Simulation summary

[RPBE-D3//r²SCAN+rVV10] ZnCl2 on clean β-Ga2O3(010), molecular adsorbate, areal density 0.73 nm⁻² (remark: not checked against measurements; the surface is metastable, as it has a lower form; at best metastable, as a reacted form is lower in r2SCAN+rVV10): binding energy to the surface (negative if bound) = -2.25 eV